Within PBEsol, BaSr$_{2}$Zn (P4mm) (remark: doubtful) is found to have an average Fermi velocity of 2.873 10⁵ m/s.